Within DFT-r2SCAN, copper at the cobalt position (Cu_{Co}) (next to 4 Al, 4 Co and 4 Ta) in Ta2Co3Al3 (P-4m2) (1 in 12) is found to have a density of states within about 0.4 eV of the Fermi energy of 0.636 states/eV per atom, a spin polarization near E_F of -23.08 % and a largest atomic spin magnetic moment of 1.604 Bohr magnetons.

Silver at the aluminum position (Ag_{Al}) in A15 Nb3Al (1 in 8) was studied in DFT-r2SCAN, where its density of states within about 0.4 eV of the Fermi energy equals 1.155 states/eV per atom.

A neutral Ni interstitial in SrIrNiZn (R3m) (32-atom cell) was studied in r2SCAN+rVV10, where its density of states within about 0.4 eV of the Fermi energy equals 0.632 states/eV per atom.

Within DFT-PBEsol, sulfur at the carbon position (S_{C}) in Nb2GaC MAX phase (P63/mmc) (1 in 8) is found to have a density of states within about 0.4 eV of the Fermi energy of 0.450 states/eV per atom.

Within DFT-r2SCAN, a neutral vacancy on the iridium sublattice (V_{Ir}) in Sc3Ir2Cu (Cmmm) (24-atom cell) is found to have a density of states within about 0.4 eV of the Fermi energy of 0.536 states/eV per atom.

Yttrium at the tantalum position (Y_{Ta}) in TaSi2 (P3212) (1 in 9) was studied in DFT-HSE06, where its density of states within about 0.4 eV of the Fermi energy equals 0.216 states/eV per atom.

MgHf3N4 (Pm-3m) was studied in DFT-HSE06, where its density of states within about 0.4 eV of the Fermi energy equals 0.145 states/eV per atom.

Arsenic at the nitrogen position (As_{N}) (site 2 of 6) in TaW4MoN6 (P3m1) (1 in 24) was studied in DFT-r2SCAN, where its density of states within about 0.4 eV of the Fermi energy equals 0.528 states/eV per atom.